DFT results

Zn_6 cluster on TiN(111) with NH at 100% of the next-layer N sites, best structure from the search, no reaction with the substrate by r2SCAN+rVV10 (remark: this method missed its lab check; includes a change of depth between the clusters; an idealized termination) -> energy to split into adsorbed clusters of 4 and 2 atoms 0.89 eV, energy to split into adsorbed clusters of 3 and 3 atoms 1.37 eV